Relaxed structures from a DFT study of the reaction Cl* + H* → HCl(g) (recombinative desorption) at the two atoms of one dimer (Si-Cl and Si-H) on otherwise clean Si0.5Ge0.5(001)-2×1

They can include metastable forms and reference structures, such as a clean host or a free molecule. Learned potentials proposed many of the starting structures, and made any amorphous part.

A slab (ClGe55H33Si57), relaxed in r2SCAN+rVV10 with the first 64 atoms held:
146
Lattice="15.6879 0 0 0 15.6879 0 0 0 25" pbc="T T F"
H 1.961 0.828 6.032
H 5.883 0.79 6
H 9.805 0.828 6.032
H 13.727 0.79 6
H 1.961 3.094 6.032
H 5.883 3.132 6
H 9.805 3.094 6.032
H 13.727 3.132 6
H 1.961 4.75 6.032
H 5.883 4.75 6.032
H 9.805 4.712 6
H 13.727 4.712 6
H 1.961 7.016 6.032
H 5.883 7.016 6.032
H 9.805 7.054 6
H 13.727 7.054 6
H 1.961 8.634 6
H 5.883 8.634 6
H 9.805 8.634 6
H 13.727 8.672 6.032
H 13.727 10.938 6.032
H 1.961 10.976 6
H 5.883 10.976 6
H 9.805 10.976 6
H 1.961 12.594 6.032
H 5.883 12.594 6.032
H 9.805 12.556 6
H 13.727 12.594 6.032
H 1.961 14.86 6.032
H 5.883 14.86 6.032
H 9.805 14.898 6
H 13.727 14.86 6.032
Si 1.961 1.961 7
Ge 5.883 1.961 7
Si 9.805 1.961 7
Ge 13.727 1.961 7
Si 1.961 5.883 7
Si 5.883 5.883 7
Ge 9.805 5.883 7
Ge 13.727 5.883 7
Ge 1.961 9.805 7
Ge 5.883 9.805 7
Ge 9.805 9.805 7
Si 13.727 9.805 7
Si 1.961 13.727 7
Si 5.883 13.727 7
Ge 9.805 13.727 7
Si 13.727 13.727 7
Si 0 1.961 8.387
Ge 3.922 1.961 8.387
Si 7.844 1.961 8.387
Ge 11.766 1.961 8.387
Ge 0 5.883 8.387
Si 3.922 5.883 8.387
Ge 7.844 5.883 8.387
Ge 11.766 5.883 8.387
Ge 0 9.805 8.387
Si 3.922 9.805 8.387
Si 7.844 9.805 8.387
Si 11.766 9.805 8.387
Ge 0 13.727 8.387
Ge 3.922 13.727 8.387
Si 7.844 13.727 8.387
Si 11.766 13.727 8.387
Si 7.821 0 9.731
Si 3.974 3.945 9.729
Si 7.861 11.762 9.719
Si 11.796 11.765 9.721
Ge 3.908 -0.001 9.819
Si 15.628 0.03 9.756
Ge 7.832 3.894 9.78
Si 11.839 3.923 9.774
Ge 15.643 3.891 9.789
Ge 3.902 7.846 9.763
Si 15.657 7.844 9.766
Ge 7.813 7.872 9.783
Ge 11.781 7.876 9.784
Ge 3.958 11.739 9.775
Si 15.683 11.767 9.762
Ge 11.78 15.655 9.809
Si 1.953 11.744 11.038
Si 9.827 11.758 11.009
Si 1.879 0.03 11.065
Ge 2.022 3.887 11.058
Ge 9.864 3.886 11.089
Si 1.901 7.878 11.061
Si 9.79 7.887 11.075
Si 9.744 15.658 11.073
Si 13.74 0.005 11.234
Ge 5.866 3.918 11.245
Si 13.717 3.904 11.241
Ge 5.954 11.764 11.221
Ge 13.744 11.776 11.206
Ge 5.905 15.68 11.247
Ge 5.851 7.858 11.266
Ge 13.752 7.867 11.253
Si 1.963 1.933 12.423
Si 9.794 1.902 12.417
Ge 1.957 5.903 12.419
Ge 9.861 5.921 12.413
Si 1.947 9.826 12.371
Si 9.845 9.833 12.356
Ge 1.944 13.722 12.383
Si 9.793 13.686 12.359
Si 13.718 1.959 12.605
Si 13.771 13.753 12.621
Ge 5.839 1.956 12.729
Ge 5.866 5.886 12.721
Ge 13.753 5.857 12.702
Ge 5.866 9.824 12.728
Si 13.756 9.832 12.662
Ge 5.912 13.711 12.728
Ge 0.053 1.902 13.936
Ge 11.695 2.093 13.945
Si 0.107 9.745 13.889
Si 8.008 9.825 13.887
Si 3.744 9.908 13.934
Ge 11.68 9.866 13.913
Ge 11.699 13.6 13.874
Ge 7.958 1.804 14.006
Si 3.759 2.036 13.971
Ge 11.679 5.84 14.04
Si 0.109 6.007 13.992
Ge 7.963 5.963 14.008
Si 3.81 13.572 13.96
Si 0.059 13.826 13.953
Si 8.011 13.81 13.963
Ge 3.817 5.769 14.093
Si 0.964 3.959 14.719
Si 2.881 7.865 14.693
Si 0.951 11.793 14.655
Si 8.949 11.809 14.692
Ge 10.786 15.674 14.741
Ge 8.943 3.887 14.838
Ge 2.929 15.634 14.757
Si 8.709 7.948 15.147
Si 11.108 7.891 15.152
Si 0.643 7.907 15.331
Si 11.238 3.926 15.482
Ge 3.241 11.743 15.51
Ge 11.233 11.756 15.526
Si 8.49 15.607 15.461
Ge 0.529 15.67 15.546
Ge 3.242 3.835 15.597
H 11.562 7.963 16.572
Cl 7.931 8.033 17.074

A slab (Ge55H32Si57), relaxed in r2SCAN+rVV10 with the first 64 atoms held:
144
Lattice="15.6879 0 0 0 15.6879 0 0 0 25" pbc="T T F"
H 1.961 0.828 6.032
H 5.883 0.79 6
H 9.805 0.828 6.032
H 13.727 0.79 6
H 1.961 3.094 6.032
H 5.883 3.132 6
H 9.805 3.094 6.032
H 13.727 3.132 6
H 1.961 4.75 6.032
H 5.883 4.75 6.032
H 9.805 4.712 6
H 13.727 4.712 6
H 1.961 7.016 6.032
H 5.883 7.016 6.032
H 9.805 7.054 6
H 13.727 7.054 6
H 1.961 8.634 6
H 5.883 8.634 6
H 9.805 8.634 6
H 13.727 8.672 6.032
H 13.727 10.938 6.032
H 1.961 10.976 6
H 5.883 10.976 6
H 9.805 10.976 6
H 1.961 12.594 6.032
H 5.883 12.594 6.032
H 9.805 12.556 6
H 13.727 12.594 6.032
H 1.961 14.86 6.032
H 5.883 14.86 6.032
H 9.805 14.898 6
H 13.727 14.86 6.032
Si 1.961 1.961 7
Ge 5.883 1.961 7
Si 9.805 1.961 7
Ge 13.727 1.961 7
Si 1.961 5.883 7
Si 5.883 5.883 7
Ge 9.805 5.883 7
Ge 13.727 5.883 7
Ge 1.961 9.805 7
Ge 5.883 9.805 7
Ge 9.805 9.805 7
Si 13.727 9.805 7
Si 1.961 13.727 7
Si 5.883 13.727 7
Ge 9.805 13.727 7
Si 13.727 13.727 7
Si 0 1.961 8.387
Ge 3.922 1.961 8.387
Si 7.844 1.961 8.387
Ge 11.766 1.961 8.387
Ge 0 5.883 8.387
Si 3.922 5.883 8.387
Ge 7.844 5.883 8.387
Ge 11.766 5.883 8.387
Ge 0 9.805 8.387
Si 3.922 9.805 8.387
Si 7.844 9.805 8.387
Si 11.766 9.805 8.387
Ge 0 13.727 8.387
Ge 3.922 13.727 8.387
Si 7.844 13.727 8.387
Si 11.766 13.727 8.387
Si 7.822 0 9.731
Si 3.97 3.945 9.728
Si 7.856 11.766 9.711
Si 11.796 11.767 9.718
Ge 3.909 -0.001 9.819
Si 15.629 0.03 9.755
Ge 7.825 3.89 9.771
Si 11.836 3.922 9.772
Ge 15.638 3.892 9.789
Ge 3.905 7.846 9.765
Si 15.656 7.844 9.768
Ge 7.829 7.872 9.793
Ge 11.779 7.877 9.792
Ge 3.956 11.739 9.774
Si 15.679 11.766 9.763
Ge 11.78 15.655 9.809
Si 1.951 11.741 11.037
Si 9.82 11.773 10.991
Si 1.88 0.028 11.065
Ge 2.018 3.883 11.056
Ge 9.854 3.871 11.073
Si 1.902 7.874 11.062
Si 9.801 7.89 11.111
Si 9.745 15.657 11.074
Si 13.743 0.006 11.231
Ge 5.864 3.914 11.241
Si 13.713 3.91 11.245
Ge 5.954 11.768 11.218
Ge 13.74 11.774 11.211
Ge 5.907 15.68 11.247
Ge 5.861 7.858 11.267
Ge 13.753 7.869 11.26
Si 1.964 1.931 12.421
Si 9.798 1.899 12.411
Ge 1.957 5.897 12.42
Ge 9.882 5.893 12.427
Si 1.948 9.822 12.37
Si 9.861 9.865 12.363
Ge 1.945 13.718 12.382
Si 9.795 13.687 12.355
Si 13.723 1.96 12.6
Si 13.773 13.756 12.619
Ge 5.839 1.957 12.73
Ge 5.862 5.883 12.718
Ge 13.748 5.862 12.716
Ge 5.864 9.827 12.725
Si 13.752 9.832 12.676
Ge 5.914 13.711 12.73
Ge 0.056 1.909 13.932
Ge 11.702 2.098 13.938
Si 0.111 9.748 13.889
Si 3.743 9.91 13.934
Si 7.996 9.88 13.908
Ge 11.678 9.865 13.945
Ge 11.702 13.604 13.87
Ge 7.963 1.801 14.001
Si 3.758 2.037 13.971
Si 0.109 6.017 13.997
Si 3.81 13.57 13.959
Si 0.06 13.831 13.953
Si 8.015 13.819 13.962
Ge 3.815 5.764 14.094
Ge 7.941 5.919 14.052
Ge 11.682 5.865 14.078
Si 0.96 3.968 14.722
Si 2.88 7.865 14.687
Si 9.024 7.932 14.695
Si 0.952 11.799 14.655
Si 8.981 11.839 14.701
Ge 10.789 15.68 14.727
Ge 8.983 3.862 14.841
Ge 2.929 15.633 14.755
Si 0.646 7.914 15.341
Si 11.21 7.907 15.313
Si 11.276 3.922 15.493
Ge 3.243 11.745 15.511
Ge 11.259 11.773 15.542
Si 8.496 15.612 15.462
Ge 0.53 15.676 15.543
Ge 3.238 3.832 15.601

A slab (ClGe55H33Si57), relaxed in r2SCAN+rVV10 with the first 64 atoms held:
146
Lattice="15.6879 0 0 0 15.6879 0 0 0 25" pbc="T T F"
H 1.961 0.828 6.032
H 5.883 0.79 6
H 9.805 0.828 6.032
H 13.727 0.79 6
H 1.961 3.094 6.032
H 5.883 3.132 6
H 9.805 3.094 6.032
H 13.727 3.132 6
H 1.961 4.75 6.032
H 5.883 4.75 6.032
H 9.805 4.712 6
H 13.727 4.712 6
H 1.961 7.016 6.032
H 5.883 7.016 6.032
H 9.805 7.054 6
H 13.727 7.054 6
H 1.961 8.634 6
H 5.883 8.634 6
H 9.805 8.634 6
H 13.727 8.672 6.032
H 13.727 10.938 6.032
H 1.961 10.976 6
H 5.883 10.976 6
H 9.805 10.976 6
H 1.961 12.594 6.032
H 5.883 12.594 6.032
H 9.805 12.556 6
H 13.727 12.594 6.032
H 1.961 14.86 6.032
H 5.883 14.86 6.032
H 9.805 14.898 6
H 13.727 14.86 6.032
Si 1.961 1.961 7
Ge 5.883 1.961 7
Si 9.805 1.961 7
Ge 13.727 1.961 7
Si 1.961 5.883 7
Si 5.883 5.883 7
Ge 9.805 5.883 7
Ge 13.727 5.883 7
Ge 1.961 9.805 7
Ge 5.883 9.805 7
Ge 9.805 9.805 7
Si 13.727 9.805 7
Si 1.961 13.727 7
Si 5.883 13.727 7
Ge 9.805 13.727 7
Si 13.727 13.727 7
Si 0 1.961 8.387
Ge 3.922 1.961 8.387
Si 7.844 1.961 8.387
Ge 11.766 1.961 8.387
Ge 0 5.883 8.387
Si 3.922 5.883 8.387
Ge 7.844 5.883 8.387
Ge 11.766 5.883 8.387
Ge 0 9.805 8.387
Si 3.922 9.805 8.387
Si 7.844 9.805 8.387
Si 11.766 9.805 8.387
Ge 0 13.727 8.387
Ge 3.922 13.727 8.387
Si 7.844 13.727 8.387
Si 11.766 13.727 8.387
Si 7.854 0.003 9.726
Si 3.929 3.947 9.733
Si 7.826 11.763 9.732
Si 11.757 11.766 9.723
Ge 3.956 0 9.807
Si 15.664 0.029 9.755
Ge 7.781 3.896 9.783
Si 11.799 3.917 9.775
Ge 15.604 3.89 9.778
Si 0.018 7.845 9.765
Ge 3.959 7.847 9.757
Ge 7.851 7.869 9.788
Ge 11.82 7.874 9.785
Ge 3.918 11.737 9.784
Si 15.649 11.768 9.762
Ge 11.822 15.657 9.804
Si 1.937 0.033 11.041
Si 1.97 7.883 11.046
Si 9.789 11.762 11.025
Ge 1.957 3.891 11.059
Ge 9.811 3.874 11.085
Si 9.843 7.876 11.081
Si 1.9 11.747 11.051
Si 9.794 15.672 11.056
Si 13.788 0 11.238
Si 13.675 3.888 11.23
Ge 13.805 7.864 11.248
Ge 5.901 11.755 11.241
Ge 13.695 11.781 11.2
Ge 5.952 15.685 11.244
Ge 5.805 3.931 11.258
Ge 5.902 7.859 11.281
Si 1.97 1.926 12.406
Si 9.792 1.895 12.423
Ge 1.956 5.917 12.404
Ge 9.79 5.901 12.418
Si 1.942 9.816 12.373
Si 9.769 9.824 12.367
Ge 1.939 13.744 12.373
Si 9.775 13.717 12.353
Si 13.712 1.951 12.608
Si 13.78 9.833 12.649
Si 13.755 13.746 12.633
Ge 5.827 1.956 12.723
Ge 13.791 5.842 12.681
Ge 5.9 5.89 12.75
Ge 5.891 13.721 12.729
Ge 5.89 9.818 12.764
Ge 11.684 1.868 13.941
Ge 0.063 2.077 13.913
Si 3.744 9.713 13.932
Ge 11.693 9.757 13.873
Si 0.116 9.905 13.903
Si 0.062 13.565 13.928
Si 7.997 13.606 13.942
Ge 11.674 13.892 13.888
Si 3.745 1.818 13.965
Ge 7.938 2.037 14.021
Si 0.134 5.759 14.005
Ge 11.716 5.919 14.006
Si 8.021 9.896 13.952
Si 3.788 13.879 13.969
Ge 7.988 5.833 14.062
Ge 3.813 6.049 14.053
Si 10.742 3.897 14.738
Si 0.962 7.85 14.672
Ge 2.879 11.802 14.719
Ge 10.724 11.816 14.729
Si 8.857 15.647 14.705
Ge 2.885 3.912 14.781
Ge 0.925 15.634 14.775
Si 8.58 7.912 15.131
Si 10.985 7.876 15.177
Si 0.58 3.916 15.447
Si 3.167 7.945 15.422
Si 0.571 11.738 15.371
Si 8.442 11.762 15.399
Ge 11.153 0.003 15.561
Ge 8.486 3.911 15.638
Ge 3.316 15.685 15.572
H 11.519 7.94 16.566
Cl 7.877 7.977 17.088
